[transition-state theory on r²SCAN+rVV10] (110) face of silicon in which every outermost atom carries one hydrogen atom, reaction Si-H* + PH3 → Si-PH2* + H2, 1.25 nm² supercell, gas pressure 10 Pa (remark: this method missed its lab check on sticking probabilities; with estimated vibrations): Arrhenius activation energy of the surface reaction starting from the adsorbed state at 250 °C = 2.04 eV, log₁₀ of the Arrhenius prefactor for the surface reaction starting from the adsorbed state, in s⁻¹, at 250 °C = 10.9, log k (base 10, k in s⁻¹) for the surface reaction from the adsorbed state at 250 °C = -8.7, log10 of the reverse rate constant in s⁻¹ at 250 °C = -6.8, log10 of the reaction probability per surface collision at 250 °C = -21.8
[transition-state theory on rev-vdW-DF2//r²SCAN+rVV10] W native oxide, modeled as a-WO3 with 4.1 OH/nm², reaction O-H* + Ru(tmm)(CO)3 → O-Ru(CO)3(tmm·H)* (Ru(tmm)(CO)3 = tricarbonyl(trimethylenemethane)ruthenium), 1.46 nm² supercell, gas pressure 10 Pa (remark: this method missed its lab check on sticking probabilities; one patch of a glass that a learned potential made): Arrhenius activation energy of the surface reaction starting from the adsorbed state at 250 °C = 0.83 eV, log k (base 10, k in s⁻¹) for the surface reaction from the adsorbed state at 250 °C = 4.6, log10 of the reverse rate constant in s⁻¹ at 250 °C = 2.8, lg(rf / s⁻¹) per site, reverse reaction excluded, T = 250 °C = -3.8
[transition-state theory on ωB97M-V//r²SCAN+rVV10] a-HfO2 slab with 6.7 surface OH per nm², reaction O-H* + Hf(MeCp)2Me(OMe) → O-Hf(MeCp)2(OMe)* + CH4 (Hf(MeCp)2Me(OMe) = methoxo(methyl)bis(methylcyclopentadienyl)hafnium) at a full inhibitor layer of (dimethylamino)trimethylsilane (bound by SiMe3(NMe2) + H* → SiC3H9* + C2H7N; 2.5 per nm²), less one molecule per cell,, 1.19 nm² supercell, gas pressure 10 Pa (remark: not checked against measurements; a spectator ligand has slipped on or left its metal; an unconfirmed saddle; one patch of a glass that a learned potential made; with estimated vibrations): Arrhenius activation energy of the surface reaction starting from the adsorbed state at 250 °C = 1.67 eV, log k (base 10, k in s⁻¹) for the surface reaction from the adsorbed state at 250 °C = -5.6, log10 of the reverse rate constant in s⁻¹ at 250 °C = -4.2, log10 of the reaction probability per surface collision at 250 °C = -12.4
[transition-state theory on optB88-vdW//r²SCAN+rVV10] a-Si2N2O with mixed termination (1.7 NH2 + 3.4 OH + 3.4 NH per nm²), reaction O-H* + SiCl4 → O-SiCl3* + HCl, 1.18 nm² supercell, gas pressure 10 Pa (remark: r2SCAN+rVV10 missed its lab check on sticking probabilities; its edge-sharing tetrahedra may be unusually reactive; one patch of a glass that a learned potential made; the slab has a lower form; with estimated vibrations): Arrhenius activation energy of the surface reaction starting from the adsorbed state at 250 °C = 0.48 eV, log k (base 10, k in s⁻¹) for the surface reaction from the adsorbed state at 250 °C = 6.5, log10 of the reverse rate constant in s⁻¹ at 250 °C = 6.1, log10 of the reaction probability per surface collision at 250 °C = -4.9
[transition-state theory on rev-vdW-DF2//r²SCAN+rVV10] a-Al2O3 slab with 7.2 surface OH per nm², reaction [C2H3O2]* + MoCp2H2 → H* + [C2H3O2]MoH(C5H5)2* (MoCp2H2 = bis(cyclopentadienyl)dihydridomolybdenum) at a full inhibitor layer of acetic acid (bound by AcOH + OH* → C2H3O2* + H2O; 5.4 per nm²), 1.11 nm² supercell, gas pressure 10 Pa (remark: not checked against measurements; a higher saddle may lie on the way; an unconfirmed saddle; one patch of a glass that a learned potential made; other bonds change too; the reference layer relaxed to a lower form; the slab has a lower form; with estimated vibrations): Arrhenius activation energy of the surface reaction starting from the adsorbed state at 250 °C = 3.36 eV, log k (base 10, k in s⁻¹) for the surface reaction from the adsorbed state at 250 °C = -20.1, log10 of the reverse rate constant in s⁻¹ at 250 °C = -1.3, lg(rf / s⁻¹) per site, reverse reaction excluded, T = 250 °C = -28.9
[transition-state theory on optB88-vdW//r²SCAN+rVV10] clean ruthenium (0001) surface, reaction Hf(NMe2)4 → C8H23HfN4* + H* (by C-H scission; Hf(NMe2)4 = tetrakis(dimethylamido)hafnium) at a full inhibitor layer of pyridine (bound by pyridine → pyridine*; 2.5 per nm²), less one molecule per cell,, 1.57 nm² supercell, gas pressure 10 Pa (remark: not checked against measurements; other bonds change too; the inhibitors move aside, over an unknown barrier; with estimated vibrations): Arrhenius activation energy of the surface reaction starting from the adsorbed state at 250 °C = 0.13 eV, log k (base 10, k in s⁻¹) for the surface reaction from the adsorbed state at 250 °C = 7.4, log10 of the reverse rate constant in s⁻¹ at 250 °C = 8.5, log10 of the reaction probability per surface collision at 250 °C = -0.7
[transition-state theory on r²SCAN+rVV10] clean tungsten (110) surface, reaction C4H9* + NH3 → C4H10 + NH2* at a full inhibitor layer of butanethiol (bound by BuSH → C4H9* + S* + ½ H2; 2.7 per nm²), 1.48 nm² supercell, gas pressure 10 Pa (remark: this method missed its lab check on layers' densities and losses; includes a rearrangement of the surface): Arrhenius activation energy of the surface reaction starting from the adsorbed state at 250 °C = 0.95 eV, log₁₀ of the Arrhenius prefactor for the surface reaction starting from the adsorbed state, in s⁻¹, at 250 °C = 13.8, log k (base 10, k in s⁻¹) for the surface reaction from the adsorbed state at 250 °C = 4.7
[transition-state theory on HSE06-D3(BJ)//r²SCAN+rVV10] β-Si3N4(0001) slab carrying 6.0 OH and 6.0 NH surface groups per nm², reaction O-H* + Hf(MeCp)2Me2 → O-Hf(MeCp)2Me* + CH4 (Hf(MeCp)2Me2 = dimethylbis(methylcyclopentadienyl)hafnium), 1.50 nm² supercell, gas pressure 10 Pa (remark: r2SCAN+rVV10 missed its lab check on sticking probabilities; the slab has a lower form): Arrhenius activation energy of the surface reaction starting from the adsorbed state at 250 °C = 0.44 eV, log k (base 10, k in s⁻¹) for the surface reaction from the adsorbed state at 250 °C = 8.1, log10 of the reverse rate constant in s⁻¹ at 250 °C = -10.9, log10 of the reaction probability per surface collision at 250 °C = -2.8
[transition-state theory on HSE06-D3(BJ)//r²SCAN+rVV10] a-SiO2 slab with 4.1 surface OH per nm², reaction [C2H3O2]* + HfCpCl3 → Cl* + [C2H3O2]Hf(C5H5)Cl2 (HfCpCl3 = trichloro(cyclopentadienyl)hafnium) at a full inhibitor layer of acetic acid (bound by AcOH + OH* → C2H3O2* + H2O; 3.4 per nm²), 1.45 nm² supercell, gas pressure 10 Pa (remark: not checked against measurements; an unconfirmed saddle; one patch of a glass that a learned potential made; the slab has a lower form; with estimated vibrations): Arrhenius activation energy of the surface reaction starting from the adsorbed state at 250 °C = 1.24 eV, log k (base 10, k in s⁻¹) for the surface reaction from the adsorbed state at 250 °C = 1.1, log10 of the reverse rate constant in s⁻¹ at 250 °C = 2.4, log10 of the reaction probability per surface collision at 250 °C = -9.4
[transition-state theory on rev-vdW-DF2//r²SCAN+rVV10] bare Pt(111), reaction HfCl4 → HfCl3* + Cl* at a full inhibitor layer of acetylacetone (enol) (bound by Hacac → C5H7O2* + ½ H2; 2.4 per nm²), less one molecule per cell,, 1.67 nm² cell, gas at 10 Pa (remark: not checked against measurements; from a constrained structure, not a true saddle; with estimated vibrations): Arrhenius activation energy of the surface reaction starting from the adsorbed state at 250 °C = 0.36 eV, log k (base 10, k in s⁻¹) for the surface reaction from the adsorbed state at 250 °C = 9.6, log10 of the reverse rate constant in s⁻¹ at 250 °C = 12.3, lg(rf / s⁻¹) per site, reverse reaction excluded, T = 250 °C = 4.1
[transition-state theory on optB88-vdW//r²SCAN+rVV10] clean molybdenum (110) surface, reaction Ru(chd)(CO)3 → Ru(chd)(CO)2* + CO* (Ru(chd)(CO)3 = tricarbonyl(1,3-cyclohexadiene)ruthenium), 1.12 nm² supercell, gas pressure 10 Pa (remark: r2SCAN+rVV10 missed its lab check on sticking probabilities): Arrhenius activation energy of the surface reaction starting from the adsorbed state at 250 °C = 0.36 eV, log k (base 10, k in s⁻¹) for the surface reaction from the adsorbed state at 250 °C = 9.6, log10 of the reverse rate constant in s⁻¹ at 250 °C = 8.1, lg(rf / s⁻¹) per site, reverse reaction excluded, T = 250 °C = 4.2
[transition-state theory on rev-vdW-DF2//r²SCAN+rVV10] bare NiSi(010), in the setting Pnma, whose b is the shortest axis, reaction aniline → NHPh* + H* (by N-H scission), 1.13 nm² cell, gas at 10 Pa (remark: this method missed its lab check on sticking probabilities; the slab has a lower form): Arrhenius activation energy of the surface reaction starting from the adsorbed state at 250 °C = 0.75 eV, log k (base 10, k in s⁻¹) for the surface reaction from the adsorbed state at 250 °C = 5.8, log10 of the reverse rate constant in s⁻¹ at 250 °C = 12.4, log10 of the reaction probability per surface collision at 250 °C = 0.0